Simulation summary

When a Ga atom (bonded to 4 O; 3.94 Å from the defect) at interstitial H (charge -1; as H on metal; nearest metals Ga at 1.6 Å, Ga at 1.7 Å, Ga at 2.5 Å, Ga at 2.6 Å and Ga at 3.2 Å) in amorphous Ga$_2$O$_3$ is calculated with LAK on r2SCAN geometries (remark: such values missed their lab check; a learned potential made the glass; usually not the lowest form at this charge), the quadrupole coupling C_Q of ⁷¹Ga is 17.8 MHz. We ran HSE06 on r2SCAN geometries on a Ga atom (bonded to 4 O; 2.99 Å from the defect) at an O vacancy holding one H (charge -1; as H on metal; the missing O was bonded to 1 In and 2 Zn; nearest metals Zn at 1.9 Å, In at 2.2 Å, Zn at 2.4 Å, Ga at 3.0 Å and Zn at 3.5 Å) in amorphous InGaZnO$_4$ (remark: such values missed their lab check; a learned potential made the glass; metals trap two of the electrons, and in HSE06 such forms are almost never as stable as charge +1) and found that its quadrupole coupling C_Q of ⁷¹Ga is 16.1 MHz. When a Ga atom (bonded to 4 O; 2.73 Å from the defect) at interstitial H (charge -1; as a hydroxyl; nearest metals Ga at 2.3 Å, Zn at 2.6 Å, Ga at 2.7 Å, Zn at 2.9 Å and Zn at 3.3 Å) in a-In–Ga–Zn–O with cation ratio In:Ga:Zn = 1:3:2 is calculated with HSE06 on r2SCAN geometries (remark: such values missed their lab check; a learned potential made the glass; metals trap two of the electrons, and in HSE06 such forms are almost never as stable as charge +1), the quadrupole coupling C_Q of ⁷¹Ga is 21.1 MHz. We ran r2SCAN with semicore states on a Ga atom (bonded to 4 O at 1.79 to 1.90 Å) in amorphous In-Ga-Zn oxide (In:Ga:Zn = 1:2:1) (defect-free, quenched sample 4) (remark: such values missed their lab check; a learned potential made the glass) and found that its quadrupole coupling C_Q of ⁷¹Ga is -18.4 MHz.